Calculations on wurtzite BeTe [P63mc] (gap: HSE06, wavelength: 498, thickness: 500) with r2SCAN with spin-orbit coupling, by independent particles and with the shift to HSE06's gap, at 498 nm yield a refractive index at 498 nm including spin-orbit coupling (for photon energies below the direct gap) of 2.82 and a refractive-index anisotropy Δn at 498 nm (when below the direct energy gap, including spin-orbit effects) of 0.049.